orthorhombic NiGe (010) surface, slab thickness = 3.4 Å by LDA (remark: doubtful: it includes the strain energy of another functional's geometry) → surface energy 1.66 J/m^2
yttrium aluminum nitride (YAl2N3) in P21/m, (100)-oriented surface, slab thickness = 16.7 Å by r2SCAN → surface energy 3.14 J/m^2
WMo2 in Cmcm, (001) surface, 11.1 Å film by PET-OMAD-S (machine-learned potential) → surface energy 3.17 J/m^2
wurtzite InP (10-10) surface, slab thickness = 10.9 Å by PBE+D3(BJ) (remark: doubtful: it includes the strain energy of another functional's geometry) → surface energy 0.74 J/m^2; vs measured: InP (F-43m): surface energy = 0.86 J/m² (single crystal, (110) face, indentation bend fracture)
LiSc2Pt in Fm-3m, (110) surface, 6.9 Å film by r2SCAN → surface energy 1.36 J/m^2
α-quartz GeO2 in P3221, (0001) surface, 5.8 Å film by rigid-ion Morse (force field) → surface energy 2.29 J/m^2
chalcopyrite CuInSe2 (110) surface in I-42d, slab thickness = 4.1 Å by WC (remark: doubtful: it includes the strain energy of another functional's geometry) → surface energy 0.43 J/m^2
CoFe in P-6m2, (11-20) surface, 8.6 Å film by PBE (remark: doubtful) → surface energy 3.39 J/m^2
MoIr in P-6m2, (11-20) surface, 5.5 Å film by LDA → surface energy 3.44 J/m^2
tetragonal LaC2 in I4/mmm, (110) surface, 5.5 Å film by PBE → surface energy 0.63 J/m^2
wurtzite AlN in P63mc, (10-10) surface, 8.1 Å film by LDA (remark: doubtful: it includes the strain energy of another functional's geometry) → surface energy 2.42 J/m^2
rock-salt YBi in Fm-3m, (001) surface, 6.3 Å film by PBE → surface energy 0.46 J/m^2
Ti-Pt-Ni-Al compound TiPtNiAl3 in Amm2, (010)-oriented surface, slab thickness = 3.9 Å by EAM (force field) → surface energy 1.47 J/m^2
epsilon-Cu3Sn (100) surface in Pmmn, slab thickness = 6.4 Å by PBE (remark: doubtful: it includes the strain energy of another functional's geometry) → surface energy 0.95 J/m^2
molybdenum nitride (MoN) in P63/mmc, (10-10)-oriented surface, slab thickness = 12.3 Å by r2SCAN (remark: doubtful: it includes the strain energy of another functional's geometry) → surface energy 2.24 J/m^2
Sn3SiGeC3 (11-20) surface in R3m, slab thickness = 3.6 Å by PW91 (remark: doubtful: it includes the strain energy of another functional's geometry) → surface energy 0.47 J/m^2